First-principles data

Compound & Space group & Theory & Remark & Result \\
\hline
Y3O3Te & R-3 & r²SCAN & - & Bader volume averaged over Y sites 16.5 Å³; Bader volume averaged over O sites 15.3 Å³; Bader volume averaged over Te sites 39.6 Å³ \\
Ni$_{2}$NbMg & #225 & r²SCAN & - & imaginary part of the interband dielectric function at 3 eV 22; imaginary part of the interband dielectric function at 5 eV 4.5 \\
K2PbNiF6 & Pmmn & r2SCAN+U & - & V$_{zz}$(K) 1.49 ×10²¹ V/m²; (V$_{xx}$ − V$_{yy}$)/V$_{zz}$ at the K site 0.76; absolute value of eQV_zz/h at the potassium nucleus 2.18 MHz; frequency of the uppermost K NQR line 1.19 MHz; V$_{zz}$(Pb) -9.14 ×10²¹ V/m²; (V$_{xx}$ − V$_{yy}$)/V$_{zz}$ at the Pb site 0.88 \\
Rh$_{3}$La$_{4}$Ge & #25 & r²SCAN & - & d$_{NN}$(Rh–Ge) 2.64 Å; d$_{NN}$(La–Rh) 2.66 Å \\
V6SnP & Pm-3 & r²SCAN & - & formation energy from the elements -0.4 eV atom⁻¹ \\
ZnAu$_{2}$S$_{4}$O$_{16}$ & #43 & r2SCAN shifted to the HSE06 gap & - & n$_{a}$(589 nm) 2.04; refractive index at 589 nm for light polarized along b 1.71; c-axis refractive index at 589 nm 2.06 \\
HfTiPt2 & Amm2 & r²SCAN & - & bulk elastic modulus 187 GPa \\
Co$_{2}$Ti & #194 & r²SCAN & - & bare conduction-electron plasma energy E$_{p}$ 3.19 eV; lowest principal unscreened plasma frequency 3.00 eV; ħω of the lowest plasmon 9.76 eV; localized surface plasmon resonance quality factor −ε$_{1}$/ε$_{2}$ at 633 nm 0.08; solar absorptance of an opaque sample 36 %; T$_{lum}$ (film thickness 10 nm) 18 % \\
Ni4Ir2In2C & P4/mmm & r²SCAN & - & volume per atom 13 Å³/atom \\
C$_{5}$H$_{13}$N$_{3}$O$_{3}$ & #2 & r²SCAN & - & band gap E$_{g}$ neglecting spin-orbit coupling (r2SCAN) 4.20 eV \\
Au$_{5}$Sc$_{4}$Ca & #123 & r²SCAN & metallic, and in good metals electrons carry most of the heat & B/G ratio 2.62; longitudinal wave velocity 3.88 km/s; shear wave velocity 1.95 km/s; average sound speed v$_{avg}$ 2.19 km/s; T$_{D}$ 240 K; theoretical minimum κ$_{L}$ 0.59 W/mK \\
BiZrHf & #129 & r²SCAN & - & real part of the dielectric function at 633 nm 4.2; absorptive part ε$_{2}$ of the complex permittivity for 633 nm light 21 \\
CuAg$_{4}$Cl$_{5}$ & #160 & r2SCAN+rVV10 & - & conduction-band effective mass parallel to the ab plane 0.38 m0; electron effective mass along c 0.23 m0 \\
EuGe$_{2}$I$_{6}$ & #12 & r2SCAN+rVV10 & - & effective electron mass in the b direction 0.22 m0; effective electron mass at 2° to the c direction 1.0 m0; CB effective mass m$_{e}$* at 2° from the a* direction 11 m0 \\
V$_{12}$RaS$_{16}$ & #8 & r²SCAN & - & d$_{NN}$(V–S) 2.38 Å; d$_{NN}$(Ra–S) 3.20 Å \\
Sn$_{2}$RhLa$_{6}$ & #189 & r²SCAN & - & ρ × λ (worst axis) 56.0 ×10⁻¹⁶ Ω m² \\